Simulation summary

DFT (PBEsol) predicts that tetragonal Mn2PtNi5 in P4/mmm has an E_f of -0.13 eV per atom.